With PET-OMat-S (machine-learned potential), we obtain for ZrMo2SiC4(11-20) (space group P3m1, no. 156) (5.1 Å thick layer) a surface energy of 1.91 J/m2.